First-principles data

* Cl2 F2 In1 K1 (P4/mmm): TM directionally averaged hole effective mass (harmonic mean) 0.856 mₑ, median energy of optical excitations 9.911 eV
* H1 Se1 Te1 Y1 (Pm): r²SCAN+D3(BJ) directionally averaged hole effective mass (harmonic mean) 0.391 mₑ, maximum zone-centre phonon frequency ω_max of the modelled cell 2371 cm-1, ΔE_mix vs. P21/m YHSe2 and P21/m YHTe2 24.43 meV/atom
* Ge2 Lu1 O8 Ta1 (I-4): HSE06 hybrid DFT (remark: doubtful) directionally averaged hole effective mass (harmonic mean) 1.400 mₑ
* Al1 Br6 Rh1 (C2): rVV10 directionally averaged hole effective mass (harmonic mean) 1.945 mₑ, shear modulus (VRH average) 12.30 GPa, VRH Young's modulus 31.34 GPa, polycrystalline Poisson's ratio ν (Hill average) 0.275
* Br2 Cl2 In1 O4 Sc3 (Fmm2): rVV10 (remark: doubtful) directionally averaged hole effective mass (harmonic mean) 1.645 mₑ
* Hg1 Mg3 Se8 Zn4 (P3m1): r2SCAN meta-GGA directionally averaged hole effective mass (harmonic mean) 0.413 mₑ
* Ag3 K4 Na1 O4 (I-42m): DFT (PBEsol) (remark: doubtful) directionally averaged hole effective mass (harmonic mean) 1.942 mₑ
* Bi2 Mg1 (I4122): r2SCAN meta-GGA directionally averaged hole effective mass (harmonic mean) 0.148 mₑ
* Be2CdZn2Te5 (I-4m2): r²SCAN+D4 directionally averaged hole effective mass (harmonic mean) 0.297 mₑ
* Ge1 O1 Sr3 (Imma): HSE06 hybrid DFT directionally averaged hole effective mass (harmonic mean) 0.124 mₑ
* Bi1 O6 Sc1 Sr2 (I4/m): r²SCAN+D3(BJ) (remark: doubtful) directionally averaged hole effective mass (harmonic mean) 2.279 mₑ
* Cs1 F6 La1 Pb1 (P3): DFT (PBEsol) directionally averaged hole effective mass (harmonic mean) 2.843 mₑ, shear modulus (VRH average) 20.13 GPa, VRH Young's modulus 53.56 GPa, single-crystal elastic constant C11 77.71 GPa, single-crystal elastic constant C12 39.87 GPa
* Ga3BP4 (Amm2): WC directionally averaged hole effective mass (harmonic mean) 0.224 mₑ
* Ir1 Si1 Ta1 (F-43m): DFT-LDA (remark: doubtful) directionally averaged hole effective mass (harmonic mean) 0.673 mₑ
* Cd5 Mg1 S4 Se2 (Cm): DFT (PBEsol) directionally averaged hole effective mass (harmonic mean) 0.339 mₑ, shear modulus (VRH average) 16.31 GPa, VRH Young's modulus 44.67 GPa, maximum zone-centre phonon frequency ω_max of the modelled cell 328.6 cm-1, polycrystalline Poisson's ratio ν (Hill average) 0.369, longitudinal sound speed in the polycrystalline material 4.073 km/s
* Ba1 N2 Ti1 (P4/nmm): r²SCAN+rVV10 (remark: doubtful) directionally averaged hole effective mass (harmonic mean) 0.836 mₑ
* zinc hexafluorotitanate (ZnTiF6) (Fm-3m): DFT (PBEsol) (remark: doubtful) directionally averaged hole effective mass (harmonic mean) 1.188 mₑ
* K1 Rh1 S2 (P-3m1): HLE17 directionally averaged hole effective mass (harmonic mean) 1.627 mₑ
* Cs1 O2 Sc1 (P4/nmm): r2SCAN meta-GGA directionally averaged hole effective mass (harmonic mean) 2.619 mₑ
* Al3 In2 P2 Sb3 (R3m): mBEEF (remark: doubtful: the gap is so narrow that the bands may be inverted) directionally averaged hole effective mass (harmonic mean) 0.172 mₑ
* Cs2MgPbTe4 (I-42m): DFT (PBEsol) (remark: doubtful: the gap is so narrow that the bands may be inverted) directionally averaged hole effective mass (harmonic mean) 0.473 mₑ
* Cu2 Ga1 In1 S4 (I-42m): HSE06 hybrid DFT directionally averaged hole effective mass (harmonic mean) 0.434 mₑ
* Ga1 Na1 S2 (P-3m1): DFT-LDA directionally averaged hole effective mass (harmonic mean) 0.560 mₑ
* Bi2 Na1 O4 Rb1 (C2): r²SCAN+D3(BJ)-ATM directionally averaged hole effective mass (harmonic mean) 1.825 mₑ
* Ge1 Hf1 O8 Si2 (Cmm2): LMBJ directionally averaged hole effective mass (harmonic mean) 2.012 mₑ
* Al6 In1 P4 Sb3 (Cm): vdW-DF-C09 directionally averaged hole effective mass (harmonic mean) 0.328 mₑ
* Zr3PbO8 (P-43m): MVS (remark: doubtful) directionally averaged hole effective mass (harmonic mean) 1.577 mₑ
* H5 Na1 Rb4 (R-3m): r²SCAN-L directionally averaged hole effective mass (harmonic mean) 1.619 mₑ
* Ag1 Li1 Te2 Zn1 (P3m1): optB86b-vdW directionally averaged hole effective mass (harmonic mean) 0.301 mₑ
* Be2 Cd1 S3 Se1 Te2 Zn3 (P1): HSE06 hybrid DFT directionally averaged hole effective mass (harmonic mean) 0.490 mₑ, shear modulus (VRH average) 31.51 GPa, VRH Young's modulus 80.97 GPa, maximum zone-centre phonon frequency ω_max of the modelled cell 524.3 cm-1, ΔE_mix vs. P1 Be2Zn3CdSe4Te2 and P1 Be2Zn3CdS4Te2 10.15 meV/atom, polycrystalline Poisson's ratio ν (Hill average) 0.285
* I2 Li1 Rb1 (Immm): r²SCAN+D3(BJ)-ATM (remark: doubtful) directionally averaged hole effective mass (harmonic mean) 0.967 mₑ
* Cl4 Cs2 K1 Rb1 (P2/m): r²SCAN+D3(BJ) (remark: doubtful) directionally averaged hole effective mass (harmonic mean) 2.004 mₑ